First-principles data

## short-circuited TiN(111)/Hf0.5Zr0.5O2(001)/TiN(111) capacitor with a polar Pca2_1 film and Ti-terminated electrodes, 8 cation planes thick, ordered alloy, rock-salt TiN strained to fit the film, single domain, polarization counted from cubic fluorite, with Al in place of all the outermost cations and 1/2 O removed for each outermost cation at its top interface, at the top electrode
TASK on r2SCAN+rVV10 geometries results
remark: the same calculation in r2SCAN+rVV10 missed its lab check; an interface reacted; includes any change in the interface's bonding
electron barrier with polarization pointing away from the electrode minus that with it pointing toward the electrode: 1.07 eV

## short-circuited ZrN(111)/ZrO2(001)/ZrN(111) capacitor with a polar Pca2_1 film and N-terminated electrodes, 8 cation planes thick, rock-salt ZrN strained to fit the film, single domain, polarization counted from cubic fluorite
TASK on r2SCAN+rVV10 geometries results
remark: the same calculation in r2SCAN+rVV10 missed its lab check; the electrode is strained by up to 6.2%; an electrode reconstructed; an interface reacted; includes any change in the interface's bonding
electron barrier with polarization pointing away from the electrode minus that with it pointing toward the electrode: 0.76 eV

## shorted FeCAP made of (111)-oriented Pca21 ZrO2 and Ru(0001) electrodes, 6 cation planes thick, hcp Ru strained to fit the film, abrupt single-domain model, polarization counted from cubic fluorite, with 1/2 O added and 1/2 H added for each outermost cation at its top interface, at the top electrode
PBEsol with a finer k-mesh on r2SCAN+rVV10 geometries results
remark: the same calculation in r2SCAN+rVV10 missed its lab check; includes any change in the interface's bonding
electron barrier with polarization pointing away from the electrode minus that with it pointing toward the electrode: -0.33 eV

## short-circuited ZrN(111)/Zn0.67Mg0.33O(0001)/ZrN(111) capacitor with a wurtzite film and N-terminated electrodes, 8 cation layers thick, ordered alloy with minority cations in zigzag chains, rock-salt ZrN strained to match the film, abrupt interfaces, single domain
RPBE on r2SCAN+rVV10 geometries results
remark: the same calculation in r2SCAN+rVV10 missed its lab check; an electrode reconstructed; a band edge is near the Fermi level in r2SCAN+rVV10, so carriers may spill into the film; includes any change in the interface's bonding
electron barrier with polarization pointing away from the electrode minus that with it pointing toward the electrode: 0.57 eV

## short-circuited TiN(111)/HfO2(001)/TiN(111) capacitor with a polar Pca2_1 film and N-terminated electrodes, film thickness 8 cation planes, misfit strain taken up by rock-salt TiN, sharp interfaces, no domain walls, P measured from cubic fluorite
PBEsol on r2SCAN+rVV10 geometries results
remark: the same calculation in r2SCAN+rVV10 missed its lab check; an electrode reconstructed; includes any change in the interface's bonding
electron barrier with polarization pointing away from the electrode minus that with it pointing toward the electrode: -1.77 eV

## shorted FeCAP made of (001)-oriented Pca21 Hf0.5Zr0.5O2 and Mo(110) electrodes, 8 cation planes thick, ordered alloy, bcc Mo strained to fit the film, abrupt single-domain model, polarization counted from cubic fluorite, with 1/2 O removed for each outermost cation at its top interface, at the top electrode
LDA on r2SCAN+rVV10 geometries results
remark: the same calculation in r2SCAN+rVV10 missed its lab check; includes any change in the interface's bonding
electron barrier with polarization pointing away from the electrode minus that with it pointing toward the electrode: 0.33 eV

## shorted FeCAP made of (001)-oriented Pca21 ZrO2 and W(110) electrodes, 8 cation planes thick, bcc W strained to fit the film, abrupt single-domain model, polarization counted from cubic fluorite, with 1/2 O removed and 1/2 N added for each outermost cation at its top interface, at the bottom electrode
PBEsol on r2SCAN+rVV10 geometries results
remark: the same calculation in r2SCAN+rVV10 missed its lab check; includes any change in the interface's bonding
electron barrier with polarization pointing away from the electrode minus that with it pointing toward the electrode: -0.33 eV

## a shorted capacitor of polar (Pca21) ZrO2 (001) between Rh(111) electrodes, 8 cation planes thick, fcc Rh strained to fit the film, abrupt single-domain model, polarization counted from cubic fluorite
PBEsol on r2SCAN+rVV10 geometries results
remark: the same calculation in r2SCAN+rVV10 missed its lab check; includes any change in the interface's bonding
electron barrier with polarization pointing away from the electrode minus that with it pointing toward the electrode: -0.65 eV

## slab of Pca2_1 Hf0.5Zr0.5O2(001) in contact on both sides with the Si face of short-circuited CoSi2(001) electrodes, ordered alloy slab spanning 16 cation planes, fluorite-phase CoSi2 constrained to the film's in-plane lattice, one domain, abrupt interfaces, polarization defined against cubic fluorite
PBEsol with a finer k-mesh on r2SCAN+rVV10 geometries results
remark: the same calculation in r2SCAN+rVV10 missed its lab check; the electrode is strained by up to 5.1%; includes any change in the interface's bonding
electron barrier with polarization pointing away from the electrode minus that with it pointing toward the electrode: -0.01 eV

## a shorted capacitor of wurtzite Al0.67Sc0.33N (0001) between Mo(110) electrodes, 8 cation planes thick, ordered alloy with zigzag chains of the rarer cation, bcc Mo strained to fit the film, abrupt single-domain model, with Nb in place of the metal of the electrode's first plane at its top interface, at the top electrode
LDA on r2SCAN+rVV10 geometries results
remark: the same calculation in r2SCAN+rVV10 missed its lab check; includes any change in the interface's bonding
electron barrier with polarization pointing away from the electrode minus that with it pointing toward the electrode: -0.57 eV

## shorted FeCAP made of (111)-oriented Pca21 HfO2 and Ru(0001) electrodes, 6 cation planes thick, hcp Ru strained to fit the film, abrupt single-domain model, polarization counted from cubic fluorite, with 1/2 O removed and 1/2 F added for each outermost cation at its top interface, at the top electrode
TASK on r2SCAN+rVV10 geometries results
remark: the same calculation in r2SCAN+rVV10 missed its lab check; includes any change in the interface's bonding
electron barrier with polarization pointing away from the electrode minus that with it pointing toward the electrode: -0.38 eV

## a shorted capacitor of polar (Pca21) Hf0.5Zr0.5O2 (111) between Rh(111) electrodes, 6 cation planes thick, ordered alloy, fcc Rh strained to fit the film, abrupt single-domain model, polarization counted from cubic fluorite, with 1 O added for each outermost cation at its top interface, at the bottom electrode
PBEsol on r2SCAN+rVV10 geometries results
remark: the same calculation in r2SCAN+rVV10 missed its lab check; includes any change in the interface's bonding
electron barrier with polarization pointing away from the electrode minus that with it pointing toward the electrode: 0.01 eV

## short-circuited Pt(111)/wurtzite Al0.67Sc0.33N(0001)/Pt(111) capacitor, 8 cation planes thick, ordered alloy with zigzag chains of the rarer cation, fcc Pt strained to fit the film, abrupt single-domain model, with Hf in place of all the outermost cations at its top interface, at the bottom electrode
RPBE on r2SCAN+rVV10 geometries results
remark: the same calculation in r2SCAN+rVV10 missed its lab check; includes any change in the interface's bonding
electron barrier with polarization pointing away from the electrode minus that with it pointing toward the electrode: -0.32 eV

## a shorted capacitor of polar (Pca21) Hf0.5Zr0.5O2 (001) between RuAl(110) electrodes, 8 cation planes thick, ordered alloy, CsCl-type RuAl strained to fit the film, abrupt single-domain model, polarization counted from cubic fluorite
TASK on r2SCAN+rVV10 geometries results
remark: the same calculation in r2SCAN+rVV10 missed its lab check; includes any change in the interface's bonding
electron barrier with polarization pointing away from the electrode minus that with it pointing toward the electrode: -0.04 eV

## a shorted capacitor of wurtzite ZnO (0001) between RhAl(110) electrodes, 8 cation planes thick, CsCl-type RhAl strained to fit the film, abrupt single-domain model
r2SCAN+rVV10 results
remark: this method missed its lab check; the electrode is strained by up to 6.0%; carriers spilled into the film in r2SCAN+rVV10, so barriers and fields reflect a pinned band edge, not the interface; includes any change in the interface's bonding
electron barrier with polarization pointing away from the electrode minus that with it pointing toward the electrode: -1.23 eV
λ_eff: -0.060 Å